DFT results

1. BN in F-43m, Fe on B's site: DD-RSH-CAM shortest Fe–N separation, defect charge -1 1.83 Å, distance of the Fe atom from the lattice site, charge -1 0.00 Å